First-principles data

formula	space group	system	functional	remark	lattice thermal conductivity at 200 K [W/(m K)]	lattice thermal conductivity at 400 K [W/(m K)]	lattice thermal conductivity at 600 K [W/(m K)]
4H-SiC	P63mc	V on C's site, 4H polytype, quasi-cubic (k) C site, neutral, 3 unpaired electrons, V relaxed off the site, like an interstitial beside a vacancy, 1e20 defects/cm³, averaged over directions	HSE06 (partly with r²SCAN force constants) + T-matrix and Boltzmann transport	the same calculation in r2SCAN missed its lab check; leaves out scattering by the defect's spin or reorientation; from a small supercell, whose images affect the defect strongly	313	133	91.3